Calculations on a surface O atom (bonded to 2 Ru, and to Ti of the adsorbate; 0.5 Å above the adsorbate-free surface's top heavy atom) beside intact adsorbed TiI4 on O(2×2)/Ru(0001) surface with hcp-site O at 1/4 ML coverage (coverage 0.99 per nm²) with r2SCAN+rVV10 (remark: partly dissociated, with a bond stretched by over 18%; at best metastable, as a reacted form is lower; a bond of the surface opens) yield a smallest bonded O–Ru distance of 2.13 Å, a maximum bond distance r_max(O–Ru) of 2.20 Å and a d(O–Ti_ads) of 1.77 Å.